Calculated properties

Formula & System & Method & Remark & Bader charge of W (with the core hole, counting its charge) [e] & Adsorbate's gain of Bader electrons with the core hole (which overstates the charge transfer) \\
\hline
AlN(10-10), with one OH on each top Al and one H on each top N & W atom (bonded to 6 F, and to O of the surface) of intact adsorbed WF6, coverage 1.08 per nm² & r²SCAN on r²SCAN+rVV10 geometries & the surface is metastable, as it has a lower form; partly dissociated, with a bond stretched by over 18%; at best metastable, as a reacted form is lower; a bond of the surface opens; less sure, as electrons probably drifted into a level that the hole pulls down & 3.13 & 0.48 \\